DFT results

Within rVV10, Ag$_6$Cu$_3$Al$_2$Sn$_4$ (C2/m, #12) is found to have an average nearest-neighbor distance around Sn (CN = 8) of 3.177 Å and an average nearest-neighbor distance around Al (CN = 8) of 2.864 Å.